Q: What does r2SCAN give for Ba3Hf2PbO9 in P-3m1 (remark: doubtful)?
A: The mean electron mass is 0.65 m_e.

Q: What does SG4 give for CsClF in I4/mmm?
A: The mean electron mass is 2.22 m_e.

Task: estimate the r2SCAN result for Li2SiN2 in I4/mmm (on the lattice of Li2CN2).
Answer: mean electron mass 0.32 m_e

Q: What does WC give for Sr2LaTaO6 in C2/m?
A: The mean electron mass is 0.76 m_e.